Computed values

rutile-type calcium dibromide [P42/mnm], (001) surface, 11.0 Å thick film by r2SCAN meta-GGA -> electron affinity 1.69 eV
alpha-quartz silicon dioxide, (0001) surface, 9.1 Å thick film by DFT-LDA -> electron affinity 4.60 eV [experiment: SiO2 (amorphous): electron affinity 0.9 eV (300 K, approximate)]
Sn5SSe4 [R-3m], (11-20) surface, 8.4 Å thick film by DFT (PBE) -> electron affinity 3.79 eV
Ga3AlAs2Bi2 [Cm], (010) surface, 4.3 Å thick film by DFT (PBE) -> electron affinity 3.69 eV
calcium sulphate [F-43m], (110) surface, 6.0 Å thick film by HSE06@PBE -> electron affinity 1.93 eV
cesium monoxide [Pnnm], (001) surface, 6.3 Å thick film by HSEsol -> electron affinity 1.10 eV [experiment: Cs2O (R-3m): electron affinity 0.6 eV (n-type)]
Nb2AsP [Pc], (010) surface, 14.5 Å thick film by DFT (PBE) -> electron affinity 3.99 eV
chalcopyrite lithium indium ditelluride [I-42d], (110) surface, 6.9 Å thick film by HSE06@PBE -> electron affinity 3.58 eV
indium(II) telluride [C2/m], (110) surface, 16.6 Å thick film by WC -> electron affinity 4.88 eV
In3GaP4 (indium gallium phosphide) [R3m], (11-20) surface, 10.2 Å thick film by DFT (PBEsol) -> electron affinity 4.23 eV
alpha-platinum(IV) oxide [P-3m1], atomically thin sheet, 3-layer by vdW-DF-C09 -> electron affinity 5.82 eV
zirconium titanate, (100) slab, thickness ≈ 10 Å, Se substituted for the outermost O by r2SCAN meta-GGA -> electron affinity 4.75 eV
Cd2HgZn2S5 (cadmium mercury zinc sulfide) [R3m], (11-20) surface, 4.0 Å thick film by DFT (PBEsol) -> electron affinity 3.82 eV
CaC2-type barium dioxide, (001) surface, 16.9 Å thick film by HSE06@PBE -> electron affinity 1.70 eV
Al3PAsSb [P3m1], (11-20) surface, 6.2 Å film by DFT (PBE) -> electron affinity 4.98 eV
SnGeO4 [P21/c], (001) surface, 7.4 Å thick film by RPBE -> electron affinity 6.15 eV